First-principles data

formula	space group	functional	result
Y2Cu	#12	DFT-r2SCAN	density of states at the Fermi level 0.81 per eV per atom
Zr2ZnP	P21/m	DFT-r2SCAN	absorptive part ε_2 of the interband dielectric function averaged from 800 to 2500 nm 25
LiAgS	Fddd	DFT-r2SCAN	density-of-states mass of conduction electrons 0.29 m_e; effective conduction band density of states (300 K) 3.9e+18 cm^-3; energy separation between the two lowest conduction bands 0.50 eV; hole mass 0.61 m_e; DOS effective mass m*_DOS (holes) 1.3 m_e; effective density of states for holes at T = 300 K 3.6e+19 cm^-3
CaLa2O2	#139	r²SCAN+rVV10	volume per atom 30.0 Å³/atom
Li8N2Po	#109	r²SCAN shifted to the HSE06 gap	ordinary-ray index of refraction at a wavelength of 589 nm 2.62; refractive index n_c at 589 nm 2.60
CaInF5	Immm	DFT-r2SCAN	shortest In–F distance 2.04 Å; shortest Ca–F distance 2.17 Å
Ba2NiCoN2	#47	DFT-r2SCAN	worst-axis resistivity scaling figure of merit ρ_0 × λ 126 ×10⁻¹⁶ Ω m²
NaMgCo2F8	#65	DFT-HSE06	max. abs. magnetic moment per Co atom (within atomic spheres) 2.94 Bohr magnetons; max. abs. magnetic moment per F atom (within atomic spheres) 0.13 Bohr magnetons
YV2B6	#191	DFT-r2SCAN	elastic constant C11 547 GPa; elastic constant C12 52.8 GPa; elastic constant C13 85.2 GPa; elastic constant C33 334 GPa; elastic constant C44 167 GPa
C7H11O15S2Sc3	#2	r²SCAN+rVV10	energy above the convex hull 108 meV per atom; E_coh 5.14 eV per atom; density ρ 2.28 g/cm^3
Ni21Pt2B6	#225	DFT-r2SCAN	shortest Ni–B distance 2.06 Å; shortest Ni–Ni distance 2.39 Å; shortest Ni–Pt distance 2.43 Å
CaAg4Zn2Al	#166	DFT-r2SCAN	mean Bader charge on calcium atoms 1.41 e; mean Bader charge on silver atoms -0.72 e; mean Bader charge on zinc atoms 0.09 e; mean Bader charge on aluminum atoms 1.28 e
K4Ag3Br10	I4/mmm	r²SCAN+rVV10	Im ε_inter at ħω = 3 eV 0.12; Im ε_inter at ħω = 5 eV 1.2
Y8PtIn2	#12	DFT-r2SCAN	formation energy from the elements -0.47 eV per atom
Ba6Bi3As	#14	r²SCAN+rVV10	mean Bader charge on barium atoms 1.26 e; mean Bader charge on bismuth atoms -1.87 e; mean Bader charge on arsenic atoms -1.93 e
AgTeSe2	#31	r²SCAN+rVV10	reflection dip wavelength λ_dip 460 nm; minimum reflectance of the dip 29 %
C8H8O2Se	#2	r²SCAN+rVV10	mean atoms-in-molecules (AIM) basin volume for C 9.2 Å^3; mean atoms-in-molecules (AIM) basin volume for H 6.4 Å^3; mean atoms-in-molecules (AIM) basin volume for O 15.5 Å^3; mean atoms-in-molecules (AIM) basin volume for Se 25.3 Å^3
NbWMo2B4	#38	DFT-r2SCAN	Nb 4d PDOS at E_F (states/eV/Nb atom) 0.50; W 5d PDOS at E_F (states/eV/W atom) 0.68; Mo 4d PDOS at E_F (states/eV/Mo atom) 0.70; B 2p PDOS at E_F (states/eV/B atom) 0.086
CsLiNpSe3	#63	r²SCAN+rVV10	selenium 4p band centre (filled states only, valence band top at zero) -1.67 eV
LaYCu4	Immm	DFT-r2SCAN	electric field gradient (EFG) V_zz at copper nuclei 6.27 ×10²¹ V/m²; asymmetry parameter of the electric field gradient at Cu 0.08; magnitude of e²qQ/h at the Cu site 33.4 MHz; highest ν_NQR(Cu) 16.7 MHz
Ca2MgPt4Ge3	P-4m2	DFT-r2SCAN	perceptual lightness L* 79; CIELAB red-green coordinate a* -1; b* coordinate in CIELAB colour space 15; chroma (C*_ab) 15
Gd2IrO6	#19	DFT-r2SCAN	Gd 5d electron count per atom (filled states) 1.1; gadolinium 5d band centre (filled states only, valence band top at zero) -3.28 eV; Gd 4f electron count per atom (filled states) 7.1; gadolinium 4f band centre (filled states only, valence band top at zero) -2.82 eV; Ir 5d electron count per atom (filled states) 6.0; iridium 5d band centre (filled states only, valence band top at zero) -4.93 eV
AgPb4O4Cl	#85	r²SCAN with spin–orbit coupling	electronic band gap at the r2SCAN+SOC level 2.43 eV
Rb3Al2(PO4)3	#36	DFT-r2SCAN	mean atoms-in-molecules (AIM) basin volume for Rb 26.8 Å^3; mean atoms-in-molecules (AIM) basin volume for Al 3.5 Å^3; mean atoms-in-molecules (AIM) basin volume for P 2.8 Å^3; mean atoms-in-molecules (AIM) basin volume for O 18.2 Å^3